[r2SCAN meta-GGA] CeCr2Si2C (P4/mmm), (101) surface: surface energy σ = 1.7 J m⁻²
[r2SCAN+rVV10] potassium scandium tungstate (P-3m1, #164), (0001) surface plane: surface energy σ = 0.4 J m⁻²
[r2SCAN+rVV10] Sc3AuO (Imma, #74), (121) surface plane: surface energy σ = 1.8 J m⁻²
[r2SCAN meta-GGA] Mo5GaC2 (Immm, #71), (103) surface plane: surface energy σ = 2.1 J m⁻²
[r2SCAN+rVV10] Mo5Cr11 (Pm, #6), (11-1) surface plane: surface energy σ = 3.2 J m⁻²
[r2SCAN meta-GGA] perovskite TmVO3, (100) surface plane: surface energy σ = 1.6 J m⁻²
[r2SCAN meta-GGA] CaNdAlO4 (I4mm, #107), (001) surface plane (remark: may be polar): surface energy σ = 1.4 J m⁻²
[r2SCAN meta-GGA] PZT 50/50 (P4mm, #99), (101) surface plane: surface energy σ = 1.0 J m⁻²
[r2SCAN+rVV10] Hf2Sb3Te (Pnnm, #58), (011) surface plane: surface energy σ = 0.8 J m⁻²
[r2SCAN meta-GGA] ordered Hf0.5Zr0.5O2 (P21, #4), (111) surface plane (remark: may be polar): surface energy σ = 1.6 J m⁻²
[r2SCAN meta-GGA] Cu2MgSiS4 (I-42m, #121), (001) surface plane (remark: may be polar): surface energy σ = 1.4 J m⁻²
[r2SCAN meta-GGA] LaRu2Si2 (I4/mmm, #139), (001) surface plane: surface energy σ = 1.4 J m⁻²
[r2SCAN meta-GGA] wurtz-stannite Ag2HgGeS4 (Pmn21), (010) surface: surface energy σ = 0.2 J m⁻²
[r2SCAN+rVV10] zinc monoarsenide (Pbca, #61), (001) surface plane: surface energy σ = 0.7 J m⁻²
[r2SCAN meta-GGA] CaZn2O3 (Immm, #71), (103) surface plane: surface energy σ = 0.9 J m⁻²
[r2SCAN meta-GGA] MoCr3 (Cmcm, #63), (110) surface plane: surface energy σ = 3.0 J m⁻²
[r2SCAN+rVV10] Cs2In7Sb (P-4m2, #115), (101) surface plane: surface energy σ = 0.5 J m⁻²
[r2SCAN meta-GGA] Ti5ZnGa3 (P63/mcm, #193), (11-22) surface plane: surface energy σ = 1.8 J m⁻²
[r2SCAN+rVV10] ordered Ba0.5Ca0.5F2 (Cmc21, #36), (010) surface plane: surface energy σ = 0.6 J m⁻²
[r2SCAN+rVV10] N2S3O (Cc), (130) surface (remark: perhaps lowered by a distortion): surface energy σ = 0.2 J m⁻²
[r2SCAN+rVV10] Ca3AsN (Pnma), (001) surface: surface energy σ = 1.0 J m⁻²
[r2SCAN meta-GGA] Y2GeAs (Cmcm, #63), (131) surface plane: surface energy σ = 1.1 J m⁻²
[DFT (PBEsol)] ThCr2Si2C (P4/mmm, #123), (100) surface plane: surface energy σ = 2.3 J m⁻²
[r2SCAN meta-GGA] MnFe4Ga (P-1, #2), (021) surface plane: surface energy σ = 2.0 J m⁻²
[r2SCAN+rVV10] Sc2Te (Pnma, #62), (100) surface plane: surface energy σ = 1.0 J m⁻²
[r2SCAN meta-GGA] zinc thiogallate (P-42m, #111), (110) surface plane: surface energy σ = 0.7 J m⁻²
[r2SCAN meta-GGA] Ni3Cu5 (Cmmm), (100) surface: surface energy σ = 2.1 J m⁻²
[r2SCAN meta-GGA] HfTiIr (Imma, #74), (101) surface plane: surface energy σ = 2.5 J m⁻²
[r2SCAN+U] BaCu2O2 (I41/amd, #141), (100) surface plane: surface energy σ = 0.6 J m⁻²
[r2SCAN+rVV10] Ag2CdSnTe4 (I-4, #82), (213) surface plane (remark: may be polar): surface energy σ = 0.5 J m⁻²
[r2SCAN meta-GGA] chalcopyrite zinc germanium arsenide, (110) surface plane: surface energy σ = 0.7 J m⁻²
[r2SCAN meta-GGA] cesium ozonide (P21/c, #14), (001) surface plane (remark: may be polar): surface energy σ = 0.1 J m⁻²